First-principles data

| formula | symmetry | case | theory | remark | result |
|---|---|---|---|---|---|
| Na2FrAsO4 | #121 | - | PET-MAD-S 1.6 (machine-learned potential) | - | c44 10.89 GPa; ν_VRH 0.331; vL (polycrystal) 3.662 km s⁻¹; aggregate shear-wave velocity VS 1.842 km s⁻¹; θD from the mean sound velocity 235.9 K |
| SnInSb | #186 | +2.4% uniaxial strain along [0001], other dimensions held | PET-OMAD-S (machine-learned potential) | without LO-TO splitting | highest optical phonon frequency at Γ 129 cm⁻¹ |
| ZnCdMg2O4 | #99 | - | LDA | - | computed band-gap energy 0.58 eV |
| In4CaSrO8 | #216 | on the lattice of SrCaSc4O8 | r²SCAN | - | computed band-gap energy 2.85 eV |
| Ca2BrF3 | #224 | - | HSE06 | - | conduction-band effective mass 0.52 m₀ |
| Ga4InAs2Sb3 | #160 | - | PET-OMat-S (machine-learned potential) | - | Hill shear modulus 28.31 GPa; isotropic Young's modulus in the Voigt–Reuss–Hill (VRH) scheme 70.77 GPa; c11 89.87 GPa; c12 28.93 GPa; c13 22.46 GPa; c33 97.19 GPa |
| Na2K2GeO4 | #12 | on the lattice of K2Na2SnO4 | PBEsol | - | computed lowest direct band-gap energy E_dir 0.804 eV |
| Co4Ni | Immm | -1.2% biaxial strain in the (100) plane | PBEsol | - | lowest optical phonon frequency at Γ (imaginary shown as negative) 126.6 cm⁻¹ |
| KGeP | #156 | - | r²SCAN | - | theoretical density 3.130 g cm⁻³; nearest-neighbor distance averaged over all atoms 2.703 angstrom; a-axis length 3.751 angstrom; lattice parameter c 6.213 angstrom; average K-site bond length (6 nearest neighbors) 3.340 angstrom |
| δ′-Ti2N | I41/amd | - | LDA | - | lowest optical phonon frequency at Γ (imaginary shown as negative) 221.7 cm⁻¹ |
| 4H-SnS2 | #186 | - | r²SCAN+D3(BJ) | - | average volume per atom 23.0 Å^3/atom |
| MgPt2Ni | Cmmm | +2.25% shear strain between [010] and [100] | r²SCAN | - | total magnetic moment per atom 0.28 μB/atom |